First-principles data

zinc-blende boron nitride, complex formed by a carbon substitutional on boron and a carbon substitutional on boron, charge -1, spin 1/2, about C1 symmetry, nucleus: B with 4 N at 1.55 to 1.61 Å, 2.65 Å from the atom with the most spin by DFT-HSE06 (remark: this charge is never the stable one; in a test radical the isotropic part was over 25% off the all-electron value) => principal ¹¹B hyperfine value (smallest in size) 15.7 MHz, principal ¹¹B hyperfine value (middle in size) 16.2 MHz, principal ¹¹B hyperfine value (largest in size) 21.8 MHz, core-polarization part of the isotropic ¹¹B hyperfine coupling -1.63 MHz